Simulation summary

Within PBE0@PBE, WSTe (R3m, rhombohedral) (under +0.75% shear between [0001] and [1-100]) is found to have a calculated Eg (direct) of 2.785 eV.
Within PET-MAD-S 1.6 (machine-learned potential), TiNbCN (Cm) (-0.75% biaxial strain in the (001) plane) is found to have an atomic volume of 10 Å^3/atom.
ordered Cd0.5Hg0.5S (P3m1, trigonal) ((0001) biaxial strain, ε = +0.75%) was studied in PET-OMAD-S (machine-learned potential), where its frequency of the lowest Γ-point optical mode (negative values denote imaginary frequencies) equals 28.28 cm^-1.
Within DFT (r2SCAN), Ba3Ti2SnO9 (Cmmm) (remark: doubtful) is found to have an effective mass of electrons of 2.18 m_0.
Within DFT (PBE), the lanthanum lutetium nickel oxide LaLuNi2O6 (Imm2, orthorhombic) (spin-restricted) is found to have an atomic volume of 11 Å^3/atom.
Within DFT (PBEsol), Mn2SSe (P-6m2) (at 20 GPa) is found to have an atomic volume of 12 Å^3/atom.
aluminium antimonide ((111) biaxial strain, ε = +1%) was studied in DFT (PBE), where its effective mass of electrons equals 0.16 m_0. As measured, unstrained AlSb (F-43m) has an electron mass of 0.39 m_e (300 K).
Pb2HfTiO6 (I4mm) (+1% biaxial strain in the (100) plane) was studied in RPBE (remark: doubtful), where its effective mass of electrons equals 0.94 m_0.